Computed values

low-density a-InGaZnO4 model with ρ = 5.24 g·cm⁻³, O atom (bonded to 2 Ga and 1 Zn; 3.05 Å from the defect) at an O vacancy (charge 0; the missing O was bonded to 1 In, 1 Ga and 1 Zn; nearest metals Zn at 1.7 Å, In at 1.7 Å, Ga at 2.8 Å, In at 3.1 Å and Ga at 3.3 Å) by r2SCAN (remark: such values missed their lab check; a learned potential made the glass) → ¹⁷O quadrupolar coupling constant C_Q 5.05 MHz, asymmetry parameter η of the electric field gradient tensor 0.67